{"compound": "HfAl", "space_group": "Cmcm", "system": "stoichiometric crystal", "method": "RPBE + transition-state theory with r2SCAN vibrations", "remark": "the same calculation in r2SCAN missed its lab check on diffusion in compounds; a lower path may exist", "activation energy for net-transport (non-tracer) diffusion of whole formula units along the c axis at 300 °C [eV]": 3.82, "log10 of the mass-transport (not tracer) diffusion coefficient of whole formula units in cm²/s at 100 °C along the c axis": -52.4, "log10 of the mass-transport (not tracer) diffusion coefficient of whole formula units in cm²/s at 300 °C along the c axis": -34.4, "log10 of the mass-transport (not tracer) diffusion coefficient of whole formula units in cm²/s at 400 °C along the c axis": -29.4}
{"compound": "ScSi", "space_group": "Cmcm, orthorhombic", "system": "stoichiometric composition", "method": "RPBE + transition-state theory with r2SCAN vibrations", "remark": "the same calculation in r2SCAN missed its lab check on diffusion in compounds; a lower path may exist", "activation energy for net-transport (non-tracer) diffusion of whole formula units along the c axis at 300 °C [eV]": 4.03, "log10 of the mass-transport (not tracer) diffusion coefficient of whole formula units in cm²/s at 100 °C along the c axis": -54.5, "log10 of the mass-transport (not tracer) diffusion coefficient of whole formula units in cm²/s at 300 °C along the c axis": -35.5, "log10 of the mass-transport (not tracer) diffusion coefficient of whole formula units in cm²/s at 400 °C along the c axis": -30.2}